Computed values

When dissociative electron attachment to gas-phase CoCl2(THF) yielding CoCl2⁻ and tetrahydrofuran (thf: tetrahydrofuran) is calculated with B2GP-PLYP-D3(BJ)//ωB97X-D3(BJ) (remark: not checked against measurements; spin-contaminated), the thermochemical threshold energy at 0 K is -1.62 eV.
We ran HSE on an Al-for-Ge substitution neighboring a Si-for-Ge substitution in rutile GeO2 (charge 0, spin 1/2, about Cs symmetry, nucleus: O with 1 Si at 1.94 Å, 1 Al at 2.01 Å and 1 Ge at 2.02 Å, with the most spin) and found that its principal ¹⁷O hyperfine value (smallest in size) is 64.6 MHz, its principal ¹⁷O hyperfine value (middle in size) is 67.0 MHz, its principal ¹⁷O hyperfine value (largest in size) is -302 MHz and its core-polarization part of the isotropic ¹⁷O hyperfine coupling is 105 MHz.
We ran r²SCAN on an interstitial C atom neighboring a vacant Hf site in HfAl in Cmcm (remark: only metastable, as the same atoms are lower as a pair) and found that its relaxation volume (192-site supercell) is -0.4 Å³, its distance from the defect atom to the nearest Al atom is 2.03 Å and its distance from the C defect atom to the center of the vacant site is 2.26 Å.
We ran rev-vdW-DF2 on O transfer from adsorbed HCHO to the surface, leaving adsorbed CH2, on Ir(111) already bearing 1.9 MeCp ligands per square nanometer (periodic surface cell of 1.61 square nanometres) (remark: this method missed its lab check on clean surfaces' barriers) and found that its activation barrier from the adsorbed reactant is 0.99 eV.
When 3-atom Sn nucleus on an Ag(111) substrate (without surface reaction) is calculated with r²SCAN+rVV10 (remark: this method missed its lab check), the energy of the heaped or upright form less the flat-lying form is 1.23 eV.
When the reaction Ge-Se + CH3OH → Ge-OCH3 + H-Se of one molecule with one Ge-Se bond in a-GeSe (for one 2.36 Å Ge–Se bond chosen for its low-energy transition state, attacked Ge coordinated by 4 Se, leaving Se by 2 Ge, Ge–Se–Ge angle 97°) is calculated with transition-state theory on r²SCAN+rVV10 (remark: not checked against measurements; a learned potential made the glass; may be several orders of magnitude too high; a higher saddle may lie on the way; no tunnelling or back reaction), the log10 of the rate constant in s⁻¹ (once the molecule is beside the bond, 25 °C) is -6.8 and the log10 of the rate per bond in s⁻¹ (in equilibrium with the gas at 1 bar, 25 °C) is -6.8.
We ran rev-vdW-DF2 on an ordered monolayer of the sulfonic acid C18H38O3S (R-SO3H → RSO3* + H*, R = octadecyl, H* on a surface anion) on clean (10-10) facet of AlN (4.32 molecules per square nanometre, with 2 in the computational cell) (remark: this kind of calculation missed its lab check; such tilts were far too large) and found that its mean tilt of the tails from the surface normal is 42 degrees.
When a bilayer of PtSSe (Se-Pt-S from the bottom) on PtSSe (S-Pt-Se from the bottom) sliding from AbC AcB to AbC BaC stacking (stacking sequence read from the bottom up, capital letters denote anions) is calculated with rev-vdW-DF2 (remark: not checked against measurements; sensitive to the choice of valence shells), the interlayer binding energy is 20.35 meV/Å², the sliding barrier is 24.67 meV per unit cell, the sliding barrier per area is 2.165 meV/Å² and the peak interlayer shear stress is 528 MPa.
When the reaction Ti(N(CH3)2)4* → Ti(CH3NCH2)(N(CH3)2)3* + H* on Si-terminated C54-TiSi2(111) precovered with 8.8 Cl per nm² (periodic surface cell of 1.82 square nanometres) is calculated with rev-vdW-DF2 (remark: this method missed its lab check on clean surfaces' barriers; the layer has a lower arrangement that the search missed; the surface itself rearranges; the layer rearranges into a higher form than its reference, and a lower one may exist; may include a further rebuilding of the surface), the energy of the transition state relative to the gas-phase reactant is 0.84 eV.
When a Sr-for-Ga substitution in ZnInGaO4 in R3m (ordered cell, q = -1, no phonon-electron scattering, n_def = 1e20 cm⁻³, isotropic average) is calculated with PBEsol (partly with r²SCAN force constants) + T-matrix and Boltzmann transport (remark: the same calculation in r2SCAN missed its lab check on dopants that give free carriers; the defect's scattering is probably a little low; the real, disordered material conducts heat much less well), the lattice thermal conductivity at 300 K (free paths limited by boundaries to 20 nm) is 4.49 W/(m K), the lattice thermal conductivity at 300 K (free paths limited by boundaries to 100 nm) is 7.26 W/(m K) and the lattice thermal conductivity at 300 K (free paths limited by boundaries to 1000 nm) is 11.9 W/(m K).
When an O atom (bonded to 2 In and 2 Zn; 2.71 Å from the defect) at an O vacancy holding two H (charge +2; as one H on metal and a hydroxyl; the missing O was bonded to 3 In and 1 Zn; nearest metals Zn at 1.7 Å, In at 2.0 Å, In at 2.6 Å, In at 3.0 Å and In at 3.6 Å) in amorphous In-Zn-O with In:Zn = 1:3 is calculated with LAK on r²SCAN geometries (remark: such values missed their lab check; a learned potential made the glass), the quadrupole coupling C_Q of ¹⁷O is -2.84 MHz.
When the aqueous [WOF4(OH)]⁻,H⁺/[WOF4(H2O)]⁻ couple (one e⁻) is calculated with PBE0-D3(BJ)/SMD//B3LYP-D4 with no outer waters (remark: the same calculation in ωB97M-V/SMD missed its lab check; the method's mean absolute error on like measurements is 0.38 V), the standard reduction potential vs SHE is -0.35 V.
When C_O near the a-SiO2/a-InGaZnO4 interface (6.4 Å into the a-InGaZnO4 from interface 2) is calculated with HSE (remark: one site in one model; the glass itself may hold the carrier; includes a wider rearrangement of the stack; an unsure charge correction; its depth differs with its charge; this method missed its lab check), the transition level above valence band of amorphous InGaZnO4 (+6/+4) is 2.41 eV.
When a Ga atom (bonded to 4 O; 3.76 Å from the defect) at an O vacancy (charge +2; the missing O was bonded to 1 Ga and 3 Zn; nearest metals Zn at 2.2 Å, Zn at 2.4 Å, Zn at 2.8 Å, Ga at 2.9 Å and Ga at 3.1 Å) in amorphous Ga-Zn-O with Ga:Zn = 1:5 is calculated with r²SCAN (remark: not checked against measurements; a learned potential made the glass; includes a lasting rearrangement of the glass; without the cell's charged background, about 0.2 eV higher per unit of positive charge; with the core hole its sign may differ), the initial-state Ga 1s binding-energy shift (relative to its element's mean in the defect-free film) is 0.13 eV and the initial-state Ga 1s binding-energy shift (relative to the same atom without the defect) is -0.11 eV.
When H interstitial near the amorphous HfO2/amorphous Al2O3 interface (amorphous Al2O3 layer, 1.1 Å away from interface 1, bonded to 1 oxygen when the charge is +1, and to 1 aluminum and 1 hafnium when it is -1) is calculated with HSE (remark: one site in one model; shallow levels aren't counted; its depth differs with its charge), the stable charge with the Fermi level at the VBM of amorphous HfO2 is 1 e and the stable charge with the Fermi level at the CBM of amorphous HfO2 is -1 e.
We ran ωB97M-V//r²SCAN+rVV10 on the ligand transfer F* + SiCl3(CH3) → Cl* + SiFCl2(CH3), which hands Cl to a top Al atom (originally bonded to 5 F) on alpha-AlF3 (01-12), 5-fold coordinated site (in-plane supercell area: 1.92 nm2) (remark: r2SCAN+rVV10 missed its lab check on barriers) and found that its activation barrier (from the adsorbed state) is 0.29 eV, its transition-state energy (relative to the separated reactants) is -0.55 eV and its reverse barrier (from the adsorbed products) is 0.28 eV.